formula  symmetry  functional  remark  Pugh's ratio B/G  longitudinal elastic wave velocity (v_l) [km s⁻¹]  transverse wave speed c_T [km s⁻¹]  mean sound speed [km s⁻¹]  Debye temperature θ_D [K]  minimum lattice contribution to the thermal conductivity [W/m·K]
Ag1 N1 Ni3  No. 221  r2SCAN  metallic, and in good metals electrons carry most of the heat  2.75  5.83  2.88  3.24  434  1.3